With r2SCAN meta-GGA, we obtain for a (211) slab of cubic Gd2Ge2O7 a valence band maximum below the vacuum level of 5.65 eV. Calculations on BaCu9Al4 intermetallic (Ima2, No. 46) with r2SCAN meta-GGA yield a ρ of 6.50 g/cc, a ΔE vs. competing phases of 20 meV atom⁻¹, a cohesion energy of 3.88 eV per atom and a density of states at the Fermi level of 0.39 per eV per atom.